| Crystal | Space group | Case | Theory | Remark | Result |
|---|---|---|---|---|---|
| ordered Pd3Se0.5S0.5 | Amm2 | - | PBEsol | - | lattice constant a 6.058 Å; lattice constant b 7.528 Å; lattice constant c 5.457 Å; density 10.00 g/cm³; mean distance to the nearest neighbour 2.343 Å; mean distance from Se to its 6 nearest neighbours 2.411 Å |
| titanium indium antimonide (Ti6InSb2) | P-62m | Bi at the Sb position, 25% Bi | TM | - | density of states within about 0.4 eV of the Fermi level 0.797 states/eV per atom |
| Sc4CN | C2/m | neutral B interstitial, 36-atom cell | r2SCAN | - | density of states within about 0.4 eV of the Fermi level 0.553 states/eV per atom |
| indium gallium aluminum nitride (InGa3Al2N6) | C2 | (100) slab, 9.6 Å film | PET-OMAD-S (machine-learned potential) | - | surface energy 2.0 J/m² |
| indium aluminum arsenide (InAl2As3) | Pmn21 | (100) slab, 8.2 Å film | r2SCAN+D3(BJ)-ATM | - | ionization energy 5.5 eV |
| niobium molybdenum carbide (Nb2Mo16C9) | Cm | far pair | PBEsol | - | density of states within about 0.4 eV of the Fermi level 0.597 states/eV per atom; interaction energy of the pair (negative for attraction) -0.006 eV |
| Ga2In2B2AsSb5 | Pmm2 | - | r2SCAN | - | volume 26 Å³ per atom |
| calcium magnesium oxide (Ca3MgO8) | R-3 | - | TASK | - | hole mass (harmonic mean over directions) 2.339 m_e |
| intermetallic Rh2Pd3(10-11) surface | R-3m | 9.4 Å film | mBEEF | - | density of states within about 0.2 eV of the Fermi level 1.499 states/eV per atom |
| Ga3B2P5 | R3m | Zn at the Ga position (site 3 of 3), 1 in 9 | r2SCAN | doubtful | computed widest gap near the Fermi level 0.590 eV |
| intermetallic Co2AgAl | P-6m2 | - | PET-OMat-S (machine-learned potential) | - | volume 13 Å³ per atom |
| sodium mercury selenide (Na2HgSe2) | I4/mmm | Cd at the Na position, 1 in 10 | TASK | - | computed widest gap near the Fermi level 1.443 eV; computed gap between filled and empty levels 0.000 eV |